Simulation summary

Compound; System; Functional; Remark; Result
Ru(CH2CHCHCH) adsorbed on Ru(0001) precovered with 11.8 O per nm²; 1.02 nm² cell; rev-vdW-DF2; this method missed its lab check on clean surfaces; ΔE_f (vs. Ru(s), CH₄(g), H₂(g)) 5.60 eV
MoF₂ on Mo(110) with 6.2 preadsorbed O atoms per nm²; A = 1.12 nm²; rev-vdW-DF2; "this method missed its lab check on clean surfaces; the layer rearranges into a higher form than its reference, and a lower one may exist"; "ΔE_f (vs. Mo(s), HF(g), H₂(g)) -0.95 eV; E_ads − E_ads(clean surface), positive if weaker 0.97 eV"
atomic Al adsorbed on Rh(111); -; optB88-vdW//rev-vdW-DF2; the same calculation in rev-vdW-DF2 missed its lab check; formation energy relative to Al(s) -1.18 eV
O-site N dopant in low-density a-InGaZnO₄ (5.24 g/cc); mean over sites, Fermi level at the conduction band minimum, against ½N₂ and ½O₂; HSE06 (relaxed in HSE06); "a learned potential made the glass; not checked against measurements, and a related check on crystals missed"; "formation energy in charge state +1 5.94 eV; formation energy in charge state 0 4.59 eV; formation energy in charge state -1 3.73 eV"